With HSE06+D3, we obtain for C4H5F3O3 (P-1) (at 6 GPa) a volume of 8 Å³/atom.

Calculations on GeBi6Te10 (R-3m) (-1.2% biaxial strain in the (0001) plane) with PET-MAD-S 1.6+D3(BJ) (machine-learned potential) yield a volume of 33 Å³/atom.

Calculations on ditungsten carbide (P-31m) (+1.6% uniaxial strain along [0001]) with PET-OMat-S (machine-learned potential) yield a volume of 13 Å³/atom.

With HSE06 hybrid DFT, we obtain for MgNi2Al (P4/mmm) a volume of 13 Å³/atom.